Computed values

| Formula | Case | Theory | Theoretical band gap [eV] |
|---|---|---|---|
| YPdNiIn | slab cut parallel to the (110) plane, thickness ≈ 9 Å, Sn substituted for the outermost In | HISS+SOC | 0.00 |